monoclinic HfO2 (space group P21/c), Lu on Hf's site next to S on O's site by PBE0 (remark: Lu_Hf–S_O(+7) may not be converged; S_O(+8) may not be converged; a level of Lu_Hf–S_O may be missing) -> E_b for (Lu_{Hf}–S_{O})⁷⁺ from Lu_{Hf}⁻ + S_{O}⁸⁺ (> 0 is attractive) 1.90 eV